Computed values

Cu3Co2Zr3 in #189
functional: HSE06 hybrid DFT
remark: doubtful: it includes the strain energy of another functional's geometry
energy of formation: 0.0 eV per atom

Cu3Ag2 in #123, (100) face, 4.2 Å thick
functional: DFT-LDA
work function: 4.6 eV

LaPdP in P63/mmc, Ag substituting for Pd, 1 in 8
functional: r²SCAN-L
remark: doubtful
density of states within about 0.4 eV of the Fermi level: 0.525 states/eV per atom

Cr3V in #123, neutral Cr on the vanadium site, 32-site supercell
functional: DFT (PBEsol)
density of states within about 0.4 eV of the Fermi level: 0.611 states/eV per atom

ScPoBr in #59, neutral Br vacancy, 24-site supercell
functional: HSE06+D3(BJ)
calculated widest gap near the Fermi level: 0.873 eV
calculated gap between filled and empty levels: 0.000 eV

γ-Ti3O5 in C2/c, Se substituting for O (site 1 of 3), 1 in 20
functional: SevenNet-0 (machine-learned potential)
substitution energy: 5.1 eV

Sc2GeO2 in #139
functional: MGGAC
reflectance at 589 nm: 3.786 %
refractive index at 589 nm: 1.205
extinction coefficient at 589 nm: 0.384
refractive index at 193 nm: 1.306
extinction coefficient at 193 nm: 1.220

TiCu2Li2S4 in #121, (001) face, 22.5 Å thick
functional: HISS
remark: doubtful: it includes the strain energy of another functional's geometry
surface energy: 0.4 J/m²

RhIrLaSb2 in #129
functional: vdW-DF-cx
calculated band gap: 0.0 eV

ZrRb2Cl2I4 in #12, Nb substitutional on Zr, 1 out of 4
functional: r2SCAN meta-GGA
net spin moment of the cell: 1 μB
largest spin moment on one atom: 0.703 μB

hexagonal gallium monotelluride, Cu substitutional on Te, 1 out of 16
functional: PET-OMat-S+D3(BJ) (machine-learned potential)
substitution energy: 2.8 eV

CuCo7 in #225
functional: DFT (PBEsol)
density of states within about 0.4 eV of the Fermi level: 1.164 states/eV per atom
spin polarisation near the Fermi level: -65.45 %
largest spin moment on one atom: 1.654 μB

TiHfS2Se2, free-standing 2D crystal
functional: DFT (PBEsol)
remark: doubtful
ionization potential: 5.6 eV

Pt2Te in #194, (10-10) face, 13.5 Å thick
functional: r2SCAN meta-GGA
surface energy: 1.4 J/m²

Al2InP3 in #146, neutral P vacancy (site 4 of 4), 48-site supercell
functional: DFT (PBEsol)
calculated widest gap near the Fermi level: 0.985 eV
calculated gap between filled and empty levels: 0.000 eV

PbBiRu in #43
functional: r2SCAN meta-GGA
mean distance from Pb to its 6 nearest neighbours: 3.037 Å

SrTa2O6 (strontium metatantalate) in #162, (11-20) face, 10.6 Å thick
functional: TM
remark: doubtful: it includes the strain energy of another functional's geometry
surface energy: 1.0 J/m²

Nb6CN2 in #162, (10-10) face, 4.6 Å thick
functional: DFT (PBEsol)
work function: 3.5 eV

RhTiSc in #129, Fe substitutional on Rh, 1 out of 8
functional: r²SCAN+rVV10
density of states within about 0.4 eV of the Fermi level: 0.863 states/eV per atom

PdMoTiZr in #216, (110) face, 6.8 Å thick
functional: DFT (PBEsol)
density of states within about 0.2 eV of the Fermi level: 0.999 states/eV per atom

AlGa2PAs2 in #44, (010) face, 7.9 Å thick
functional: DFT (PBEsol)
ionization potential: 5.2 eV

ZnTe (zinc telluride) in #59, (100) face, 8.6 Å thick
functional: r2SCAN meta-GGA
calculated smallest direct gap: 2.256 eV
experiment: bulk ZnTe (cubic, F-43m): band gap 2.28 eV (300 K, direct)

ZnHgSe2 in #122, Ag substitutional on Zn, 1 out of 8
functional: DFT-LDA
remark: doubtful: it includes the strain energy of another functional's geometry
substitution energy: 1.8 eV

Sn3Se3S, sheet
functional: DFT (PBEsol)
lattice constant a: 3.842 Å
lattice constant b: 10.87 Å
height between the outermost atoms: 7.222 Å